Simulation summary

ωB97M-V/C-PCM//B3LYP-D4 gives Ga–N bond cleavage in Ga(OH)F(H2O)-NHGa(OH)2(H2O) (a cluster model of GaN) by HF in aqueous solution (3 additional explicit water molecules, 1 M etchant, pathway in which the metal first binds the incoming group) (remark: this method missed its lab check; the change with temperature is unreliable; the metal has fewer neighbors than in many solids, so may react far more easily than its film; the metal may hold too few waters; ωB97M-V's barriers on metals are below measured ones; forms with a further bridge, which can be much lower, were left out) a log10 of the Eyring rate per bond in s⁻¹ (80 °C, 1 mol/L of etchant) of 3.4.
ωB97M-V/C-PCM//B3LYP-D4 gives the aqueous cleavage of the Ge-Si bond of GeH(SiH3)(OH)-SiH3 (a cluster model of SiGe) by HF2⁻ with NH4⁺ (3 further explicit waters, etchant at 1 mol/L, its parts already together, direct path with no adduct) (remark: this method missed its lab check; the change with temperature is unreliable; ωB97M-V's barriers for Ge and SiGe are far above those from measured etch rates) a log10 of the Eyring rate per bond in s⁻¹ (80 °C, 1 mol/L of preassociated etchant) of -10.7.
LC-ωPBE-D3(BJ)/SMD//B3LYP-D4 predicts that Al–As bond cleavage in Al(OH)2(H2O)-AsH2 (a cluster model of AlAs) by HCl in aqueous solution (microsolvated by 3 additional H2O, c(preassociated etchant) = 1 mol/L, direct path without an adduct) (remark: this method missed its lab check; the change with temperature is unreliable; the metal has fewer neighbors than in many solids, so may react far more easily than its film; the metal may hold too few waters; ωB97M-V's barriers on metals are below measured ones) has a log10 of the Eyring rate per bond in s⁻¹ (80 °C, 1 mol/L of preassociated etchant) of 6.0.
LC-ωPBE-D3(BJ)/SMD//B3LYP-D4 gives the reaction of the F⁻ anion with the silicon nitride model compound Si(NH2)2(OH)-NHSiH3 to break the Si–N bond under aqueous conditions (4 extra explicit H2O, [etchant] = 1 M, associative pathway) (remark: this method missed its lab check; the change with temperature is unreliable; ωB97M-V's Si-N barriers are far below those from measured etch rates) a log10 of the Eyring rate per bond in s⁻¹ (80 °C, 1 mol/L of etchant) of 1.5.
PBE0-D3(BJ)/SMD//B3LYP-D4 gives the aqueous cleavage of the Si-O bond of Si(OH)F2-OSiH3 (a cluster model of SiO2) by OH⁻ (2 further explicit waters, etchant at 1 mol/L, associative path) (remark: this method missed its lab check; the change with temperature is unreliable) a log10 of the Eyring rate per bond in s⁻¹ (80 °C, 1 mol/L of etchant) of 4.7.
LC-ωPBE-D3(BJ)/SMD//B3LYP-D4 predicts that the hydrolytic cleavage in water of the silicon–bromine bond on a halogen-etched silicon surface modeled as a Si(SiH3)3–Br cluster (+6 explicit H2O, pure H2O, associative) (remark: this method missed its lab check; the change with temperature is unreliable; rough, as its top isn't a saddle) has a log10 of the Eyring rate per bond in s⁻¹ (80 °C, in pure water) of 7.6 and a log10 of the Eyring rate per bond in s⁻¹ (160 °C, in pure water) of 7.1.
LC-ωPBE-D3(BJ)/SMD//B3LYP-D4 predicts that HF2⁻-induced splitting of Zr(OH)3-OZr(OH)3 (ZrO2 model cluster) at its Zr–O bond under aqueous conditions (1 M etchant, no further explicit water, pathway beginning with the metal binding the incoming group) (remark: this method missed its lab check; the change with temperature is unreliable; the metal has fewer neighbors than in many solids, so may react far more easily than its film; the metal may hold too few waters; with so few waters the barrier may be far off; ωB97M-V's barriers on metals are below measured ones; forms with a further bridge, which can be much lower, were left out) has a log10 of the Eyring rate per bond in s⁻¹ (80 °C, 1 mol/L of etchant) of 2.9.
LC-ωPBE-D3(BJ)/SMD//B3LYP-D4 gives the aqueous cleavage of the Hf-O bond of Hf(OH)3-OY(OH)2(H2O) (a cluster model of doped or mixed HfO2) by F⁻ (3 further explicit waters, etchant at 1 mol/L, a path on which the metal first binds the new group) (remark: this method missed its lab check; the change with temperature is unreliable; the metal has fewer neighbors than in many solids, so may react far more easily than its film; the metal may hold too few waters; ωB97M-V's barriers on metals are below measured ones; forms with a further bridge, which can be much lower, were left out) a log10 of the Eyring rate per bond in s⁻¹ (80 °C, 1 mol/L of etchant) of 5.6.